| Compound | Symmetry | System | Method | E_surf [J/m2] |
|---|---|---|---|---|
| (111)-oriented fluorite-type CoSi2 surface | Fm-3m | slab thickness = 12.4 Å | GGA-PBE | 1.45 |